Calculated properties

gaseous MnH(CO)4⁺, quartet, cation of: tetracarbonylhydridomanganese by ωB97X-D3(BJ) (remark: a ground state's spin is unsure) -> Mn-H distance 1.564 Å, shortest Mn-C distance (center to ligand) 1.988 Å, longest Mn-C distance (center to ligand) 2.245 Å, smallest C-Mn-C angle 98 degrees, largest C-Mn-C angle 146 degrees, smallest C-Mn-H angle 78 degrees